First-principles data

compound & symmetry & system & theory & result & lab value \\
\hline
Ca$_2$TaZrO$_6$ & No. 146 & - & DFT (PBEsol) & density ρ 5.862 g/cm3; avg. NN distance r$_{NN}$ 2.085 angstrom; lattice parameter a 5.606 angstrom; c-axis length 14.00 angstrom; average of the 6 shortest interatomic distances from the Zr site 2.102 angstrom & - \\
Ca$_2$CeIr & No. 63 & - & DFT (PBEsol) & density ρ 5.909 g/cm3; avg. NN distance r$_{NN}$ 2.829 angstrom; lattice parameter a 3.864 angstrom; cell parameter along the b axis 12.57 angstrom; c-axis length 9.547 angstrom; average of the 2 shortest interatomic distances from the Ce site 2.601 angstrom & - \\
Ge$_2$H$_{12}$B$_2$N$_2$ & No. 14 & - & r²SCAN+rVV10 & density ρ 2.030 g/cm3; avg. NN distance r$_{NN}$ 1.256 angstrom; lattice parameter a 4.466 angstrom; cell parameter along the b axis 7.628 angstrom; c-axis length 10.82 angstrom; angle β between the conventional lattice vectors a and c 113.3 ° & - \\
TiWCo$_2$Si$_4$ & No. 10 & - & r2SCAN meta-GGA & density ρ 7.388 g/cm3; avg. NN distance r$_{NN}$ 2.388 angstrom; lattice parameter a 5.081 angstrom; cell parameter along the b axis 2.845 angstrom; c-axis length 7.182 angstrom; angle β between the conventional lattice vectors a and c 90.01 ° & - \\
Co$_4$Hf$_2$Si$_3$Ge & No. 38 & - & r2SCAN meta-GGA & density ρ 9.335 g/cm3; avg. NN distance r$_{NN}$ 2.345 angstrom; lattice parameter a 5.260 angstrom; cell parameter along the b axis 5.258 angstrom; c-axis length 9.643 angstrom; average of the 16 shortest interatomic distances from the Hf site 2.962 angstrom & - \\
Re$_2$Ir$_3$Zn & No. 123 & - & DFT (PBEsol) & density ρ 19.95 g/cm3; avg. NN distance r$_{NN}$ 2.665 angstrom; lattice parameter a 2.741 angstrom; c-axis length 11.24 angstrom; average of the 12 shortest interatomic distances from the Re site 2.708 angstrom & - \\
LaFeSe$_3$ & No. 62 & alternating spin-up and spin-down (010) planes & r2SCAN meta-GGA & density ρ 6.023 g/cm3; avg. NN distance r$_{NN}$ 2.631 angstrom & - \\
MgHg5S6 & R32 & - & r2SCAN meta-GGA & density ρ 6.644 g/cm3; avg. NN distance r$_{NN}$ 2.497 angstrom; lattice parameter a 7.446 angstrom; c-axis length 19.05 angstrom; mean first-shell distance ⟨R⟩ for the S site 2.562 angstrom & - \\
As$_2$Sb$_2$S$_3$Te$_3$ & No. 10 & - & r²SCAN+D3(BJ) & density ρ 5.581 g/cm3; avg. NN distance r$_{NN}$ 2.697 angstrom; lattice parameter a 6.728 angstrom; cell parameter along the b axis 3.953 angstrom; c-axis length 9.936 angstrom; angle β between the conventional lattice vectors a and c 100.8 ° & - \\
Sn & Cmcm & - & DFT (PBEsol) & density ρ 7.330 g/cm3; avg. NN distance r$_{NN}$ 3.123 angstrom; lattice parameter a 4.452 angstrom; cell parameter along the b axis 4.455 angstrom; c-axis length 5.423 angstrom; average of the 6 shortest interatomic distances from the Sn site 3.140 angstrom & Sn (white tin (tetragonal), I41/amd): density = 7.31 g/cm³ \\
Pd3Si4 & C2/m & - & r2SCAN meta-GGA & density ρ 6.495 g/cm3; avg. NN distance r$_{NN}$ 2.439 angstrom; lattice parameter a 11.96 angstrom; cell parameter along the b axis 3.678 angstrom; c-axis length 5.042 angstrom; angle β between the conventional lattice vectors a and c 95.57 ° & - \\
Ca$_2$Al$_2$S$_5$ & No. 164 & - & HSE06+D3 & density ρ 2.415 g/cm3; avg. NN distance r$_{NN}$ 2.398 angstrom; lattice parameter a 3.825 angstrom; c-axis length 15.97 angstrom; mean first-shell distance ⟨R⟩ for the S site 2.520 angstrom & - \\